Computed values

crystal  case  method  remark  ¹⁷O quadrupole coupling constant (C_Q) [MHz]  asymmetry η_Q of the quadrupole coupling tensor
amorphous InGaZnO₄ cooled from the melt at 3 K/ps  O atom (bonded to 1 In, 1 Ga and 1 Zn; to 2 In, 1 Ga and 1 Zn without the defect; 2.66 Å from the defect) at an O vacancy (charge 0; the missing O was bonded to 1 In, 1 Ga and 2 Zn; nearest metals Zn at 1.4 Å, Zn at 1.7 Å, In at 2.3 Å, Ga at 2.7 Å and Ga at 3.1 Å)  r2SCAN meta-GGA  such values missed their lab check; a learned potential made the glass; includes a lasting rearrangement of the glass; the sign means little, as η is near 1  4.76  0.97